Computed values

| Crystal | Space group | System | Method | Remark | Total spin moment m_s of the cell [μB] | Largest local magnetic moment (spin contribution) [μB] |
|---|---|---|---|---|---|---|
| Li2PbGeCl6 | R3 | Zn substituting for Li (site 1 of 2), 1 in 6 | LDA+U | - | 1 | 0.466 |
| pyrochlore Ca2Nb2O7 | - | Nb-site Sn, site fraction 1/8 | PBEsol | - | 1 | 0.233 |
| Rb2H2SeO2Cl4 | Cmc21 | neutral H self-interstitial, 44-atom host supercell | PBEsol | - | 1 | 0.203 |
| Sn2Ge9Si | P3m1 | Ge-site Ga (site 7 of 9), site fraction 1/36 | PBEsol | doubtful | 0.408 | 0.018 |